Computed values

With r²SCAN+rVV10, we obtain for hydroxylated monoclinic HfO2(-111) (2.3 terminal OH and 2.3 bridging OH per nm²) with adsorbed SiCl4 (molecular adsorption, coverage 0.76 nm⁻²) (remark: at best metastable, as a reacted form is lower in r2SCAN+rVV10) a surface distortion energy of 1.40 eV, an adsorbate contribution to the deformation energy of 2.93 eV, an interaction energy of adsorbate and substrate frozen in their adsorbed geometries of -5.65 eV, a nonlocal vdW term of the adsorption energy of -0.48 eV, an adsorption ΔZPE of 0.03 eV and a highest harmonic wavenumber of the adsorbate of 745 1/cm.

Calculations on dicobalt hexacarbonyl tert-butylacetylene adsorbed on Ir(111), with a quarter layer of O in fcc hollows (2×2) (molecular adsorption, coverage 0.98 nm⁻²) with r²SCAN+rVV10 (remark: at best metastable, as a reacted form is lower in r2SCAN+rVV10) yield a surface distortion energy of 0.34 eV, an adsorbate contribution to the deformation energy of 1.77 eV, an interaction energy of adsorbate and substrate frozen in their adsorbed geometries of -3.60 eV and a nonlocal vdW term of the adsorption energy of -1.33 eV.

With r²SCAN+rVV10, we obtain for CH3COOH on the clean Ta(110) surface (molecular adsorption, coverage 0.81 nm⁻²) (remark: at best metastable, as a reacted form is lower in r2SCAN+rVV10) a surface distortion energy of 0.22 eV, an adsorbate contribution to the deformation energy of 3.83 eV, an interaction energy of adsorbate and substrate frozen in their adsorbed geometries of -6.82 eV and a nonlocal vdW term of the adsorption energy of -0.42 eV.

Calculations on Si(OEt)4 adsorbed on dried amorphous SiO2, with strained, exposed Si and 1.4 free OH per nm² (molecular adsorption, coverage 0.69 nm⁻²) with r²SCAN+rVV10 (remark: one small patch, and a learned potential made the glass; the surface is metastable, as it has a lower form; at best metastable, as a reacted form is lower in r2SCAN+rVV10) yield a surface distortion energy of 1.04 eV, an adsorbate contribution to the deformation energy of 0.34 eV, an interaction energy of adsorbate and substrate frozen in their adsorbed geometries of -3.30 eV and a nonlocal vdW term of the adsorption energy of -0.64 eV.

Calculations on BuSH adsorbed on amorphous Si2N2O with 1.7 NH2, 3.4 OH and 3.4 NH per nm² (molecular adsorption, coverage 0.85 nm⁻²) with r²SCAN+rVV10 (remark: one small patch, and a learned potential made the glass; the surface is metastable, as it has a lower form) yield a surface distortion energy of 0.06 eV, an adsorbate contribution to the deformation energy of 0.04 eV, an interaction energy of adsorbate and substrate frozen in their adsorbed geometries of -0.82 eV and a nonlocal vdW term of the adsorption energy of -0.36 eV.

With r²SCAN+rVV10, we obtain for EtCOOH adsorbed on bare Ru(0001) (molecular adsorption, coverage 0.99 nm⁻²) a surface distortion energy of 0.05 eV, an adsorbate contribution to the deformation energy of 0.13 eV, an interaction energy of adsorbate and substrate frozen in their adsorbed geometries of -1.35 eV and a nonlocal vdW term of the adsorption energy of -0.36 eV.

Calculations on thiophene adsorbed on β-Si3N4(0001) with 6.0 F and 6.0 NH per nm² (coverage 0.67 per nm², intact) with r²SCAN+rVV10 yield a surface distortion energy of 0.01 eV, an adsorbate contribution to the deformation energy of 0.00 eV, an interaction energy of adsorbate and substrate frozen in their adsorbed geometries of -0.50 eV and a nonlocal vdW term of the adsorption energy of -0.28 eV.

With r²SCAN+rVV10, we obtain for HfCp2Cl2 adsorbed on Si(100)-(2×1), with one H on each dimer atom (molecular adsorption, coverage 0.85 nm⁻²) a surface distortion energy of 0.01 eV, an adsorbate contribution to the deformation energy of 0.02 eV, an interaction energy of adsorbate and substrate frozen in their adsorbed geometries of -0.55 eV and a nonlocal vdW term of the adsorption energy of -0.46 eV.

Calculations on ZnMe2 adsorbed on bare RuAl(110) (coverage 1.00 per nm², intact) with r²SCAN+rVV10 (remark: at best metastable, as a reacted form is lower in r2SCAN+rVV10) yield a surface distortion energy of 0.15 eV, an adsorbate contribution to the deformation energy of 0.58 eV, an interaction energy of adsorbate and substrate frozen in their adsorbed geometries of -2.53 eV and a nonlocal vdW term of the adsorption energy of -0.41 eV.

With r²SCAN+rVV10, we obtain for adsorbed HCl on Ge(110):H with every surface Ge site bearing one H (molecular adsorption, coverage 0.74 nm⁻²) a surface distortion energy of 0.01 eV, an adsorbate contribution to the deformation energy of 0.00 eV, an interaction energy of adsorbate and substrate frozen in their adsorbed geometries of -0.16 eV, a nonlocal vdW term of the adsorption energy of -0.08 eV, an adsorption ΔZPE of 0.03 eV and a highest harmonic wavenumber of the adsorbate of 2782 1/cm.

With r²SCAN+rVV10, we obtain for adsorbed GaF3 on hydroxylated alpha-Al2O3(0001), 15.3 bridging OH/nm² (molecular adsorption, coverage 0.73 nm⁻²) a surface distortion energy of 0.59 eV, an adsorbate contribution to the deformation energy of 0.61 eV, an interaction energy of adsorbate and substrate frozen in their adsorbed geometries of -3.89 eV, a nonlocal vdW term of the adsorption energy of -0.27 eV, an adsorption ΔZPE of 0.04 eV and a highest harmonic wavenumber of the adsorbate of 657 1/cm.

With r²SCAN+rVV10, we obtain for the Cl atom adsorbed on a clean rutile SnO2(110) slab (θ = 0.78 nm⁻²) a surface distortion energy of 0.69 eV, an interaction energy of adsorbate and substrate frozen in their adsorbed geometries of -2.41 eV, a nonlocal vdW term of the adsorption energy of -0.18 eV, an adsorption ΔZPE of 0.03 eV and a highest harmonic wavenumber of the adsorbate of 278 1/cm.

With r²SCAN+rVV10, we obtain for Mo(CO)6 adsorbed on monolayer MoS2 (freestanding) (molecular adsorption, coverage 0.72 nm⁻²) a surface distortion energy of 0.00 eV, an adsorbate contribution to the deformation energy of 0.01 eV, an interaction energy of adsorbate and substrate frozen in their adsorbed geometries of -0.38 eV and a nonlocal vdW term of the adsorption energy of -0.32 eV.

With r²SCAN+rVV10, we obtain for BuOH adsorbed on bare Cu(111) (coverage 1.14 per nm², intact) a surface distortion energy of 0.04 eV, an adsorbate contribution to the deformation energy of 0.03 eV, an interaction energy of adsorbate and substrate frozen in their adsorbed geometries of -0.93 eV and a nonlocal vdW term of the adsorption energy of -0.43 eV.

With r²SCAN+rVV10, we obtain for SiMe2(NMe2)2 adsorbed on a free monolayer of WSe2 (molecular adsorption, coverage 0.66 nm⁻²) a surface distortion energy of 0.00 eV, an adsorbate contribution to the deformation energy of 0.05 eV, an interaction energy of adsorbate and substrate frozen in their adsorbed geometries of -0.58 eV and a nonlocal vdW term of the adsorption energy of -0.45 eV.

Calculations on AlMe3 adsorbed on fluorinated β-Ga2O3(010), with 2.9 terminal F and 8.7 bridging F per nm² (molecular adsorption, coverage 0.73 nm⁻²) with r²SCAN+rVV10 (remark: partly dissociated, with a bond stretched by over 18%; the surface is metastable, as it has a lower form; at best metastable, as a reacted form is lower in r2SCAN+rVV10) yield a surface distortion energy of 1.57 eV, an adsorbate contribution to the deformation energy of 2.43 eV, an interaction energy of adsorbate and substrate frozen in their adsorbed geometries of -6.13 eV and a nonlocal vdW term of the adsorption energy of -0.38 eV.

Calculations on trisilylamine adsorbed on Si0.5Ge0.5(100)-(2×1), with one H on each dimer atom (molecular adsorption, coverage 0.82 nm⁻²) with r²SCAN+rVV10 (remark: one random arrangement of the alloy) yield a surface distortion energy of 0.00 eV, an adsorbate contribution to the deformation energy of 0.03 eV, an interaction energy of adsorbate and substrate frozen in their adsorbed geometries of -0.47 eV and a nonlocal vdW term of the adsorption energy of -0.32 eV.

Calculations on MeOH adsorbed on chlorinated rutile TiO2(110), with 2.6 terminal Cl and 2.6 bridging Cl per nm² (molecular adsorption, coverage 0.87 nm⁻²) with r²SCAN+rVV10 yield a surface distortion energy of 0.34 eV, an adsorbate contribution to the deformation energy of 0.09 eV, an interaction energy of adsorbate and substrate frozen in their adsorbed geometries of -1.94 eV, a nonlocal vdW term of the adsorption energy of -0.28 eV, an adsorption ΔZPE of 0.06 eV and a highest harmonic wavenumber of the adsorbate of 3326 1/cm.

Calculations on BCl3 adsorbed on TiN(111), with a full layer of O in the places of the next N (coverage 1.08 per nm², intact) with r²SCAN+rVV10 (remark: an idealized termination) yield a surface distortion energy of 0.00 eV, an adsorbate contribution to the deformation energy of 0.00 eV, an interaction energy of adsorbate and substrate frozen in their adsorbed geometries of -0.40 eV, a nonlocal vdW term of the adsorption energy of -0.30 eV, an adsorption ΔZPE of 0.01 eV and a highest harmonic wavenumber of the adsorbate of 944 1/cm.

Calculations on hexafluorobutadiene adsorbed on hydroxylated monoclinic ZrO2(-111), with 4.5 bridging OH per nm² (molecular adsorption, coverage 0.75 nm⁻²) with r²SCAN+rVV10 yield a surface distortion energy of 1.85 eV, an adsorbate contribution to the deformation energy of 3.37 eV, an interaction energy of adsorbate and substrate frozen in their adsorbed geometries of -6.59 eV and a nonlocal vdW term of the adsorption energy of -0.51 eV.

Calculations on ZrCl4 on AlN(0001) terminated by a 3:1 mix of NH2 and NH3 on the top Al atoms (molecular adsorption, coverage 1.00 nm⁻²) with r²SCAN+rVV10 (remark: the slab has an unscreened polarization field) yield a surface distortion energy of 2.99 eV, an adsorbate contribution to the deformation energy of 3.37 eV, an interaction energy of adsorbate and substrate frozen in their adsorbed geometries of -8.15 eV, a nonlocal vdW term of the adsorption energy of -0.57 eV, an adsorption ΔZPE of 0.03 eV and a highest harmonic wavenumber of the adsorbate of 311 1/cm.

Calculations on benzotriazole adsorbed on bare Co(0001) (coverage 1.19 per nm², intact) with r²SCAN+rVV10 yield a surface distortion energy of 0.44 eV, an adsorbate contribution to the deformation energy of 1.14 eV, an interaction energy of adsorbate and substrate frozen in their adsorbed geometries of -3.46 eV and a nonlocal vdW term of the adsorption energy of -0.89 eV.

Calculations on C2H6 on pristine cubic (bixbyite) Y2O3(111) (molecular adsorption, coverage 0.52 nm⁻²) with r²SCAN+rVV10 yield a surface distortion energy of 0.01 eV, an adsorbate contribution to the deformation energy of 0.01 eV, an interaction energy of adsorbate and substrate frozen in their adsorbed geometries of -0.52 eV and a nonlocal vdW term of the adsorption energy of -0.22 eV.

With r²SCAN+rVV10, we obtain for AsH3 on unpassivated, bare Mo(110) (molecular adsorption, coverage 0.89 nm⁻²) (remark: at best metastable, as a reacted form is lower in r2SCAN+rVV10) a surface distortion energy of 0.05 eV, an adsorbate contribution to the deformation energy of 0.04 eV, an interaction energy of adsorbate and substrate frozen in their adsorbed geometries of -1.27 eV, a nonlocal vdW term of the adsorption energy of -0.24 eV, an adsorption ΔZPE of 0.05 eV and a highest harmonic wavenumber of the adsorbate of 2175 1/cm.

Calculations on CF2 on unpassivated, bare Ti(0001) (molecular adsorption, coverage 0.84 nm⁻²) with r²SCAN+rVV10 (remark: the slab's magnetism is unchecked; the slab's magnetism is probably much exaggerated; at best metastable, as a reacted form is lower in r2SCAN+rVV10) yield a surface distortion energy of 0.16 eV, an adsorbate contribution to the deformation energy of 0.74 eV, an interaction energy of adsorbate and substrate frozen in their adsorbed geometries of -4.10 eV, a nonlocal vdW term of the adsorption energy of -0.20 eV, an adsorption ΔZPE of 0.02 eV and a highest harmonic wavenumber of the adsorbate of 783 1/cm.

Calculations on Ru(EtCp)2 adsorbed on bare β-Mo2N(001) (coverage 0.69 per nm², intact) with r²SCAN+rVV10 (remark: partly dissociated, with a bond stretched by over 18%; the surface is metastable, as it has a lower form) yield a surface distortion energy of 0.67 eV, an adsorbate contribution to the deformation energy of 6.08 eV, an interaction energy of adsorbate and substrate frozen in their adsorbed geometries of -9.13 eV and a nonlocal vdW term of the adsorption energy of -1.35 eV.

With r²SCAN+rVV10, we obtain for BCl3 adsorbed on bare NiSi(010), in the setting Pnma, whose b is the shortest axis (coverage 0.89 per nm², intact) (remark: the thin slab distorts; the surface is metastable, as it has a lower form; at best metastable, as a reacted form is lower in r2SCAN+rVV10) a surface distortion energy of 0.26 eV, an adsorbate contribution to the deformation energy of 2.53 eV, an interaction energy of adsorbate and substrate frozen in their adsorbed geometries of -4.43 eV, a nonlocal vdW term of the adsorption energy of -0.42 eV, an adsorption ΔZPE of 0.00 eV and a highest harmonic wavenumber of the adsorbate of 794 1/cm.

With r²SCAN+rVV10, we obtain for TiCl4 on unpassivated, bare Ni(111) (molecular adsorption, coverage 1.20 nm⁻²) (remark: at best metastable, as a reacted form is lower in r2SCAN+rVV10) a surface distortion energy of 0.33 eV, an adsorbate contribution to the deformation energy of 3.14 eV, an interaction energy of adsorbate and substrate frozen in their adsorbed geometries of -6.16 eV, a nonlocal vdW term of the adsorption energy of -0.78 eV, an adsorption ΔZPE of 0.00 eV and a highest harmonic wavenumber of the adsorbate of 344 1/cm.

With r²SCAN+rVV10, we obtain for hydrogen atom bound to the bare silver(111) surface (θ = 0.87 nm⁻²) a surface distortion energy of 0.03 eV, an interaction energy of adsorbate and substrate frozen in their adsorbed geometries of -2.26 eV, a nonlocal vdW term of the adsorption energy of -0.04 eV, an adsorption ΔZPE of 0.14 eV and a highest harmonic wavenumber of the adsorbate of 851 1/cm.

With r²SCAN+rVV10, we obtain for Hf(NEtMe)4 adsorbed on bare Cu2O(111) (coverage 0.81 per nm², intact) a surface distortion energy of 1.28 eV, an adsorbate contribution to the deformation energy of 2.22 eV, an interaction energy of adsorbate and substrate frozen in their adsorbed geometries of -7.25 eV and a nonlocal vdW term of the adsorption energy of -1.32 eV.

Calculations on BH3 on unpassivated, bare Rh(111) (molecular adsorption, coverage 1.01 nm⁻²) with r²SCAN+rVV10 yield a surface distortion energy of 0.17 eV, an adsorbate contribution to the deformation energy of 1.29 eV, an interaction energy of adsorbate and substrate frozen in their adsorbed geometries of -4.44 eV, a nonlocal vdW term of the adsorption energy of -0.22 eV, an adsorption ΔZPE of 0.00 eV and a highest harmonic wavenumber of the adsorbate of 1836 1/cm.

Calculations on atomic O adsorbed on bare Au(111) (coverage 0.86 per nm²) with r²SCAN+rVV10 (remark: the real surface's reconstruction is left out) yield a surface distortion energy of 0.29 eV, an interaction energy of adsorbate and substrate frozen in their adsorbed geometries of -3.43 eV, a nonlocal vdW term of the adsorption energy of -0.14 eV, an adsorption ΔZPE of 0.06 eV and a highest harmonic wavenumber of the adsorbate of 353 1/cm.